We ran vdW-DF-cx on Al₂RuBiO₆ [R3, #146] (5 GPa) and found that its magnetic moment per atom is 0.1 μB/atom.
We ran DFT (LDA) on zincblende aluminium antimonide and found that its bulk modulus is 56 GPa. As measured, it has a bulk modulus of 57.3 GPa (4-coordinated).
We ran MACE-MPA-0 (machine-learned potential) on Al₂VTi₃C₂ [P3m1, #156] (-1% biaxial strain parallel to (0001)) and found that its mean atomic volume is 13 Å^3/atom.
We ran Tersoff (force field) on 27R-carborundum (under uniaxial strain of +3.6% in the [11̄00] direction, other dimensions fixed) and found that its total energy per atom referenced to zero strain is 20.34 meV atom⁻¹ and its applied uniaxial stress (σ > 0 for tension) is 17.50 GPa.